First-principles data

crystal  symmetry  system  lab value  functional  remark  net spin moment [μB per atom]
hexagonal B6 Cr1 Mg2  P6/mmm, no. 191  -  -  DFT (r2SCAN)  -  0.25
tetragonal Ag1 Co1 Cu6  P4/mmm, no. 123  under biaxial strain of -3% in the (001) plane, other dimensions fixed  -  DFT-PBE  -  0.14
rhombohedral La1 O3 V1  R-3c, no. 167  -  -  PBEsol+U  -  0.40
spinel HgCr2S4  -  -  saturation moment per atom 0.757 μB (spinel, 4 K)  r2SCAN+rVV10  -  0.86
cubic Al1 Fe3 H1  Pm-3m, no. 221  -  -  DFT (r2SCAN)  -  1.38
cubic Co2 Ga1 Nb3  Fd-3m, no. 227  -  -  DFT-PBE  -  0.00
Ni3Bi4O6F6  I-43m  -  -  DFT (r2SCAN)  -  0.10
tetragonal As2 Ba1 Mn2  I4/mmm, no. 139  -  -  SCAN  not the ground state  0.93